Calculated properties

r²SCAN+rVV10 predicts that NaMgBi in P4/nmm has a K_0 of 27 GPa. DFT-r2SCAN predicts that the Ta-Fe compound TaFe in R-3m has a mean atomic volume of 14.6 Å3/atom. DFT-r2SCAN predicts that the Pd-Ag-Zn compound PdAgZn3 in P21/m has a formation energy of -0.26 eV/atom. DFT-r2SCAN gives S3Sc8Se4Si in R-3m a ⟨V_Bader⟩(Sc) of 11.2 Å3, a ⟨V_Bader⟩(Si) of 28.6 Å3, a ⟨V_Bader⟩(Se) of 29.0 Å3 and a ⟨V_Bader⟩(S) of 25.4 Å3. r²SCAN+rVV10 gives C15H12ClN3O in P-1 a C45 of 1.9 GPa, a C46 of -2.1 GPa and a C56 of -1.2 GPa. DFT-HSE06 predicts that RbKCrO4 (rubidium potassium chromium oxide) in P21/m has a computed energy gap of 4.60 eV. r²SCAN+U gives NiCo3(PO4)4 in Pm an average net Bader charge per Ni atom of 1.56 e, an average net Bader charge per Co atom of 1.85 e, an average net Bader charge per P atom of 3.87 e and an average net Bader charge per O atom of -1.41 e. r²SCAN+rVV10 gives CsCdRuCl6 in C2 an energy above the hull (EAH) of 56 meV atom⁻¹, a crystal binding energy relative to isolated atoms of 3.21 eV/atom and a volumetric mass density of 3.32 g cm⁻³. r²SCAN+rVV10 predicts that Fr2NpO3 (francium neptunium oxide) in Cmc21 has an energy above the hull (EAH) of 13 meV atom⁻¹, a volumetric mass density of 8.29 g cm⁻³ and a spin-orbit-corrected formation energy per atom of -2.499 eV/atom. r²SCAN+rVV10 gives C5H3N2S2 in P21 an electron effective mass at 6° from the a axis of 0.51 m0 and an electron m* at 6° relative to the a–b plane normal of 9.7 m0. r²SCAN+rVV10 predicts that InTaCl6 (indium tantalum chloride) in R-3m has an electron effective mass m* of 2.50 m0. DFT-r2SCAN predicts that Na2DyYS4 (sodium dysprosium yttrium sulfide) in P2/m has a DOS effective mass m_d* of the conduction band of 1.3 m0, an effective conduction band density of states (300 K) of 3.6e+19 cm^-3, an energy separation to the next conduction band of 0.01 eV, a m_h* of 1.1 m0, a hole DOS mass m_dh of 2.1 m0 and a N_V (300 K) of 7.9e+19 cm^-3. DFT-r2SCAN gives CaCu8Zn3 in P3m1 a mean atomic volume of 13.8 Å3/atom. r²SCAN+U gives Cu3Mn3O16Te2 in Cm a formation energy of -1.20 eV/atom. DFT-r2SCAN gives CaMg4Ag in Pmma a C11 of 52.0 GPa, a C12 of 36.0 GPa, a C13 of 26.4 GPa, a C22 of 47.9 GPa, a C23 of 30.0 GPa and a C33 of 63.5 GPa. r²SCAN shifted to the HSE06 gap gives ClFOPb2 in Cmme a long-wavelength refractive index of 2.11, an electronic dielectric constant of 4.45, a refractive index at a wavelength of 589 nm of 2.18, an optical birefringence (λ → ∞) of 0.027, a 589 nm birefringence of 0.033 and a V_d of 21. DFT-r2SCAN predicts that CrTh2N3 (chromium thorium nitride) in Immm has a net magnetization of 0.00 μ_B/atom. DFT-r2SCAN predicts that MgV6Ge6 in P6/mmm has a shortest Mg–Ge bond length of 2.58 Å, a V–V nearest-neighbor distance of 2.59 Å and a shortest V–Ge bond length of 2.60 Å. DFT-r2SCAN gives Pd2Ag8Au in C2/m an abs. cross section per particle volume (small sphere in water, 400–700 nm) of 31 μm²/μm³ and an abs. cross section per particle volume (small sphere in water, 700–1350 nm) of 3.4 μm²/μm³. DFT-r2SCAN predicts that OPSc2 in R-3m has a ⟨V_Bader⟩(Sc) of 10.2 Å3, a ⟨V_Bader⟩(P) of 24.0 Å3 and a ⟨V_Bader⟩(O) of 14.2 Å3. DFT-r2SCAN predicts that the La-Pd-Ag compound La2Pd3Ag in Pnma has an ω_p of 2.36 eV, a root-mean-square Fermi velocity of 2.92 ×10⁵ m/s, a ρ_0 × λ of 28.4 ×10⁻¹⁶ Ω m², a ħω_p,min of 1.85 eV, a highest plasma frequency ω_p in any direction of 2.73 eV and a ρ × λ (best axis) of 24.3 ×10⁻¹⁶ Ω m². DFT-r2SCAN gives Mg2Ag7Sn2Sb (magnesium silver tin antimonide) in Cmmm a density of states at the Fermi level of 0.31 per eV per atom. r²SCAN+rVV10 predicts that Tl2ErYS4 (thallium erbium yttrium sulfide) in P2/m (remark: 4f levels left out) has an energy above the hull (EAH) of 0.0 meV atom⁻¹, a volumetric mass density of 6.47 g cm⁻³ and a spin-orbit-corrected formation energy per atom of -1.704 eV/atom. r²SCAN+rVV10 gives BaAgScSe3 (barium silver scandium selenide) in Cmcm a formation energy of -1.67 eV/atom.